PBEsol gives neutral tin on the silver site (4-fold site) in La$_{2}$Ag$_{3}$CuSn$_{4}$ (No. 115) (30 atoms/cell) a density of states within about 0.4 eV of the Fermi energy of 0.339 states/eV per atom.
PBEsol predicts that the NbCu$_{2}$(10-11) surface (No. 191) (slab thickness = 10.5 Å) has an E$_{vac}$ − E$_{F}$ of 4.4 eV.
r²SCAN gives Hg13Bi2Se9Te6 (P1) (far pair) (remark: doubtful) an energy change ΔE on forming the pair from isolated defects of 0.144 eV.
PBEsol gives neutral nickel on the cobalt site in FeCo$_{2}$PtNi$_{4}$ (No. 99) (32-atom supercell, referenced to the pure elements) a formation energy of 0.0 eV.
rVV10 predicts that an ultrathin sheet of MoReS$_{3}$Se (No. 8) (1-layer) has a cleavage energy E$_{cl}$ of 0.5 J m⁻².
HSE06+D3(BJ) gives Sb substituting for Sn in ZrSnS2Se2 (C2/m) (1 in 6) a substitution energy of 0.6 eV.
PBEsol predicts that the Hf$_{3}$RhAu$_{2}$Al$_{3}$(10-10) surface (No. 189) (slab thickness = 11.5 Å) has an E$_{vac}$ − E$_{F}$ of 3.8 eV.
vdW-DF-cx gives SnPbGe$_{10}$S$_{2}$Se$_{10}$ (No. 8) (remark: doubtful: it includes the strain energy of another functional's geometry) an energy relative to the composition-weighted average of SnGe$_{5}$SSe$_{5}$ and PbGe$_{5}$SSe$_{5}$ in their Pm forms of 0.734 meV/atom.
PET-OMat-S (machine-learned potential) predicts that the CuInSn(11-20) surface (No. 166) (slab thickness = 8.9 Å) has a surface energy γ of 0.5 J m⁻².
r²SCAN predicts that Ti substituting for Al (site 1 of 2) in D022 TaAl3 (I4/mmm) (1 in 27) has a density of states within about 0.4 eV of the Fermi energy of 0.218 states/eV per atom.
r2SCAN+D3(BJ) predicts that vanadium at the platinum position (next to 6 Se) in PtSeTe (No. 12) (1 in every 12 substituted) has a density of states within about 0.4 eV of the Fermi energy of 0.294 states/eV per atom, a spin polarization near the Fermi level of 16.95 %, a total magnetization of the cell of 2.239 μ_B and a largest local spin magnetic moment μ$_{spin}$ of 2.053 μ_B.
LDA gives lithium at the iron position in α-bismuth ferrite (1 in every 8 substituted) (remark: doubtful: the moment doesn't fit the electron count, so bands are partly filled on this k-mesh) a total magnetization of the cell of 2.871 μ_B and a largest local spin magnetic moment μ$_{spin}$ of 3.467 μ_B.